Calculated properties

1. non-crystalline In–Ga–Zn oxide with [In]:[Ga]:[Zn] = 1:3:2, Zn atom (bonded to 4 O; 2.92 Å from the defect) at interstitial H (charge -1; as H on metal; nearest metals In at 1.8 Å, Ga at 2.7 Å, Ga at 2.7 Å, Zn at 2.8 Å and Zn at 2.9 Å): HSE06 on r2SCAN geometries (remark: such values missed their lab check; a learned potential made the glass; usually not the lowest form at this charge) C_Q (e²qQ/h) of ⁶⁷Zn 20.4 MHz
2. [GaCl2(OH)(H2O)2]⁰(aq), TBP geometry, singlet: B3LYP-D4/C-PCM with 12 explicit outer waters av. Ga–Cl bond distance 2.245 Å, mean Ga–O(hydroxido) bond length 1.865 Å, mean gallium–oxygen distance for inner-sphere water ligands 2.080 Å, H-bond count with outer waters (solute as donor) 5, number of hydrogen bonds accepted from outer-sphere water molecules 3
3. low-density amorphous InGaZnO4 (4.75 g/cm³), O atom (bonded to 3 In; 3.89 Å from the defect) at interstitial H (charge -1; as a hydroxyl; nearest metals Ga at 2.4 Å, In at 2.5 Å, Zn at 2.7 Å, In at 2.9 Å and In at 3.0 Å): r2SCAN (remark: such values missed their lab check; a learned potential made the glass; metals trap two of the electrons, and in HSE06 such forms are almost never as stable as charge +1) ¹⁷O quadrupolar coupling constant C_Q 4.40 MHz, EFG asymmetry parameter η 0.50
4. diffusion of subsurface C toward the stepped Mo(321) surface, carbon at 1.8 atoms per nm², moving from its lowest energy minimum at depths of 2.15 to 4.3 Å to its lowest at depths up to 2.15 Å: RPBE + harmonic transition-state theory on rescaled rev-vdW-DF2 geometries and vibrations log₁₀(k/s⁻¹) at 200 °C -2.0, log₁₀(k/s⁻¹) at 300 °C 0.6, log₁₀(k/s⁻¹) at 400 °C 2.5
5. SrNi3Ge2 (P63/mmc), r2SCAN structure: r2SCAN + SOC + Boltzmann transport with a constant mean free path (remark: the same calculation in r2SCAN missed its lab check; so anisotropic that a polycrystal's value can lie far from the mean) normal Hall coefficient at 295 K (low field along a, negative for n-type conduction) 5.55 ×10⁻¹⁰ m³/C, 295 K low-field ordinary Hall coefficient (B along c, electrons negative, holes positive) 0.372 ×10⁻¹⁰ m³/C, directionally averaged low-field Hall coefficient R0 at T = 295 K 3.82 ×10⁻¹⁰ m³/C
6. amorphous gallium-zinc oxide (1:1 Ga:Zn), Ga atom (bonded to 4 O; to 5 O without the defect; 3.67 Å from the defect) at interstitial H (charge +1; as a hydroxyl; nearest metals Zn at 2.4 Å, Zn at 2.4 Å, Zn at 2.5 Å, Ga at 2.6 Å and Ga at 2.7 Å): r2SCAN (remark: such values missed their lab check; a learned potential made the glass; includes a lasting rearrangement of the glass) C_Q(⁷¹Ga) 10.9 MHz, EFG asymmetry parameter η 0.77
7. pristine rhodium (111) substrate, N atom (bonded to 2 C and Si, and to Rh of the surface; one of 2 alike) of intact adsorbed SiH(NMe2)3, coverage 1.01 × 10¹⁴ cm⁻²: PBEsol ΔSCF on r2SCAN+rVV10 geometries (remark: not checked against measurements; partly dissociated, with a bond stretched by over 18%; at best metastable, as a reacted form is lower) N 1s binding energy shift with respect to N bound to 2 C and one Si in gaseous tris(dimethylamino)silane after addition of the adsorbate-free substrate's work function -0.23 eV
8. clean, distorted cubic TaN(100) surface, O atom (bonded to C, and to Ta of the surface) of intact adsorbed HCOOH, coverage 0.65 × 10¹⁴ cm⁻²: r2SCAN ΔSCF on r2SCAN+rVV10 geometries (remark: its lab check passed, but had no case like this; the thin slab distorts; the surface is metastable, as it has a lower form; the slab is probably too thin, so it may be 0.4 eV off; at best metastable, as a reacted form is lower) binding energy Eb of the oxygen 1s level with respect to the Fermi energy after calibration to one experimental line 531.76 eV
9. 4H-silicon carbide (P6_3mc), ruthenium substituting for carbon (Ru(C)), 4H, C(k) site, neutral charge state: PBEsol (partly with r2SCAN force constants) + T-matrix (remark: not checked against measurements; from a small supercell, whose images affect the defect strongly) phonon-scattering resonance frequency f_res 1.9 THz
10. gaseous Ni(dmamp), name: (1-dimethylamino-2-methyl-2-propoxo)nickel: PBE0-D3(BJ)//ωB97X-D3(BJ) (remark: not checked against measurements) IE_v 6.39 eV, adiabatic IE 6.20 eV, E(neutral) − E(anion) with both at the neutral equilibrium geometry 0.23 eV
11. P42/nmc-phase ZrO2 whose cation sites are 12.5% La and whose O sites are 3.12% vacant, the vacancies compensating the dopant, Zr28La4O62 SQS supercell, one configuration, matched to the polar phase's (111) plane at +2% biaxial strain, own lowest-energy orientation: r2SCAN+rVV10 (remark: not checked against measurements; the tetragonal cell is distorted, and is tetragonal only on average) smallest pseudocubic lattice constant 5.202 Å, pseudocubic lattice parameter bpc, with apc ≤ bpc ≤ cpc 5.204 Å, longest pseudocubic axis 5.274 Å
12. rutile-structured TiO2 with Ti-site Te substitution (1 in 8 f.u.), stress-free, space group Cm, the ideal rutile cell's axes a ≤ b: PBEsol on r2SCAN+rVV10 geometries (remark: not checked against measurements) a-axis Born effective charge averaged over the Ti atoms 6.03 e, mean Ti BEC along b 6.03 e, avg. Ti Born effective charge (BEC, cc component) 7.75 e, a-axis Born effective charge averaged over the Te atoms 6.13 e, mean Te BEC along b 6.13 e, avg. Te Born effective charge (BEC, cc component) 7.98 e
13. amorphous SiO2 with 4.1 OH per nm², reaction O-H* + Ru(tmm)(CO)3 → O-Ru(CO)3(tmm·H)* (Ru(tmm)(CO)3 = tricarbonyl(trimethylenemethane)ruthenium) at a full inhibitor layer of methanesulfonic acid (bound by MeSO3H + OH* → CH3SO3* + H2O; 3.4 per nm²), less one molecule per cell,, 1.45 nm² cell, gas at 10 Pa: transition-state theory on HSE06-D3(BJ)//r2SCAN+rVV10 (remark: not checked against measurements; from a constrained structure, not a true saddle; one patch of a glass that a learned potential made; the product can fall back, so it assumes a further step that takes 1 s; the slab has a lower form; with estimated vibrations) log10 of the net rate per site in s⁻¹ at 150 °C, ignoring competing reactions -15.0, log10 of the net rate per site in s⁻¹ at 250 °C, ignoring competing reactions -14.9, log10 of the net rate per site in s⁻¹ at 350 °C, ignoring competing reactions -14.8
14. Si-F cleavage by H2O(l) in Si(OH)F2-F, in neat water with 3 additional explicit waters, associative route: B3LYP-D4/C-PCM (remark: this method missed its lab check) free energy difference at 25 °C between the two points that fix the ωB97M-V barrier (upper minus lower) 17.7 kJ/mol
15. O vacancy holding one H in amorphous In-Ga oxide (In:Ga = 3:1), EF = EC, with ½O2 and ½H2 as reference states: HSE06 (relaxed in HSE06) (remark: a learned potential made the glass; not checked against measurements; some of its traps are shallow in r2SCAN, and may ionise in a larger cell) standard deviation of the defect formation energy across sites (q = -1) 0.54 eV
16. amorphous indium-zinc oxide (1:2 In:Zn), Zn atom (neighbours O at 1.89, 1.93 and 1.97 Å; nearest metal Zn at 2.77 Å; 2.26 Å from the defect) at an O vacancy (charge +1; the missing O was bonded to 2 In and 2 Zn; nearest metals In at 2.0 Å, Zn at 2.3 Å, Zn at 2.5 Å, In at 2.7 Å and Zn at 3.2 Å): r2SCAN (remark: a learned potential made the glass; it may ionize in a larger cell; this form is never the stable one in HSE06) site-projected s spin magnetisation (PAW sphere) 0.020 electrons, p component of the local spin magnetization in the PAW sphere 0.030 electrons, atomic d spin population ρd within the PAW radius 0.011 electrons
17. wurtzite AlN with Sc on 37.5% of the cation sites, stress-free, one quasi-random Al30Sc18N48 cell, single domain: r2SCAN piezoelectric coefficient e33 2.47 C m⁻², piezoelectric coefficient e31 -0.72 C m⁻², piezoelectric coefficient e15 -0.23 C m⁻², e31,f piezoelectric coefficient of a substrate-clamped film -2.40 C m⁻²
18. hydroxylated monoclinic HfO2 (-111) facet with 2.3 terminal OH and 2.3 μ-OH groups per nm², surface O atom (bonded to H and Hf, and to Mg of the adsorbate; accepting an H bond from O; 0.2 Å above the adsorbate-free surface's top heavy atom) beside intact adsorbed MgCp2, coverage 0.76 × 10¹⁴ cm⁻²: r2SCAN on r2SCAN+rVV10 geometries (remark: partly dissociated, with a bond stretched by over 18%) ground-state Bader charge of O -1.35 e, QTAIM charge of O in the presence of the core hole, including the hole's charge -0.85 e
19. aqueous-phase Si–O bond scission by HF + H3O⁺ in the SiO2 model cluster SiF3-OSi(OH)2F, 3 extra explicit H2O, [preassociated etchant] = 1 M, associative mechanism: LC-ωPBE-D3(BJ)/SMD//B3LYP-D4 (remark: this method missed its lab check) ΔG of the product complex vs. separated reactants (25 °C) 36.4 kJ/mol
20. pristine TiN(100), reaction TiCl4 → TiCl3* + Cl* at a full inhibitor layer of butanethiol (bound by BuSH → C4H9S* + ½ H2; 5.6 per nm²), 1.78 nm² slab cell, gas phase at 10 Pa: transition-state theory on r2SCAN+rVV10 (remark: not checked against measurements; from a constrained structure, not a true saddle; other bonds change too; the inhibitors move aside, over an unknown barrier; the reference layer relaxed to a lower form; the top may be a constrained point on the way into the layer; with estimated vibrations) log10 of the back-reaction rate constant in s⁻¹ at 250 °C -0.9
21. p(2×2) asymmetric-dimer reconstruction of clean Si(100), surface Si atom (bonded to 3 Si, and to Mg of the adsorbate; level with the adsorbate-free surface's top heavy atom; one of 2 alike) beside intact adsorbed MgCp2, coverage 0.85 × 10¹⁴ cm⁻²: PBEsol ΔSCF on r2SCAN+rVV10 geometries (remark: its lab check passed, but had no case like this; partly dissociated, with a bond stretched by over 18%) Si 2p3/2 core-level binding energy (CLBE, from the surface's pre-adsorption vacuum level, aligned to one measured peak) 103.98 eV, binding energy offset of the silicon 2p3/2 photoemission peak from the substrate's own peak -0.36 eV
22. oxygen vacancy with incorporated chlorine near the interface between amorphous HfO2 and the amorphous In2O3 beneath it, 0.0 Å from interface 1 on the amorphous HfO2 side: HISS (remark: one site in one model; a lower structure may be missing; not checked against measurements) reaction energy of passivation with Cl2 as the atomic reservoir, EF at midgap of amorphous In2O3 (negative if exothermic) 0.16 eV, DFT reaction energy of HCl passivation with 1/2 H2 by-product, EF at mid-gap in amorphous In2O3 (negative values exothermic) 1.18 eV
23. conversion of adsorbed CH2CHCHCH and adsorbed oxygen into adsorbed CH2CHCCH and adsorbed OH on Ru(10-15): harmonic transition-state theory on r2SCAN+rVV10//rev-vdW-DF2 (remark: the same calculation in rev-vdW-DF2 missed its lab check on barriers) log10 of the forward rate constant in site⁻¹ s⁻¹ at 200 °C and unit coverages -4.1, log10 of the forward rate constant in site⁻¹ s⁻¹ at 300 °C and unit coverages -1.1, log10 of the forward rate constant in site⁻¹ s⁻¹ at 400 °C and unit coverages 1.1, 300 °C reverse rate constant per site at unit coverages, log10(k/s⁻¹) -1.4
24. gaseous CoF2(NH2)⁺, sextet, cation of: amidodifluorocobalt: B2GP-PLYP-D3(BJ)//ωB97X-D3(BJ) (remark: the quartet is spin-contaminated, so the true gap may differ much; a ground state's spin is unsure) change in electronic energy from sextet to quartet 0.12 eV
25. single Pd adatom on a pseudomorphic Pd monolayer on W(110): PBEsol (remark: not checked against measurements; the added element's arrangement is assumed) hopping barrier along the easiest diffusion direction 0.345 eV
26. Ge(110) with adsorbed H covering the rest of the surface, band of the antisymmetric Si-H stretch of SiH3 bonded to Ge (one mode per cell) at the reacting site before the step SiH3* → SiH* + H2(g) (at two bonded surface atoms (Ge-SiH3 and Ge-H)), 1.4 nm² supercell: PBEsol (remark: not checked against measurements) out-of-plane IR intensity per cell 0.0 km/mol
27. pristine NiO(100) surface, ligand transfer O* + Hhfac → O-H* + hfac*, which hands hfac to a top Ni atom (originally bonded to 5 O), surface unit cell of 1.38 nm²: HSE06-D3(BJ)//r2SCAN+rVV10 (remark: not checked against measurements) adsorption energy of the unreacted molecule (negative = exothermic) -0.77 eV, reaction energy from the separated reactants to the product -1.66 eV
28. a Si dangling bond (backed by three Si) near the interface of Al2O3 on Si(001), 0.9 Å into the Si from interface 1, the upper (001) face of Si against Al2O3, total charge 0, reaction: Si-H + H2O → Si-OH + H2: r2SCAN+rVV10 (remark: one path at one site in one model; not checked against measurements) reaction energy (negative = exothermic) -0.29 eV
29. interstitial O in amorphous Ga-Zn oxide (Ga:Zn = 1:5), mean over 3 sites with 5 Zn around the defect's anion, Fermi level at the conduction band minimum, against ½O2: HSE06 (remark: a learned potential made the glass; not checked against measurements, and a related check on crystals missed) E_f (q = -2) -1.35 eV
30. MoF6 adsorbed on hydroxylated α-Al2O3(0001), with 15.3 bridging OH per nm², coverage 0.73 per nm², intact: r2SCAN+rVV10 (remark: not checked against measurements; a bond of the surface opens) ΔE_ads (negative means binding) -0.86 eV
31. HfN (hafnium nitride) (Fm-3m), gold diffusing by the vacancy mechanism, substituting for N, as a complex with a vacant N site: PBEsol on r2SCAN geometries (remark: not checked against measurements) vacancy–solute binding energy, positive for attraction 0.14 eV
32. CCHCHCCHC adsorbed on Si-terminated C49-TiSi2(021) (axes a < c < b): RPBE//rev-vdW-DF2 (remark: the same calculation in rev-vdW-DF2 missed its lab check) energy of formation from CH4(g) and H2(g) 8.90 eV